Simulation summary

Task: estimate the HSE06 result for ordered LiSr0.75Ca0.25As [P6_3mc].
Answer: computed smallest direct gap 1.71 eV

Task: estimate the time-dependent LDA result for EuTh2B6C3 [R-3m].
Answer: position of the main maximum of −Im(1/ε) in TD-DFT 31.8 eV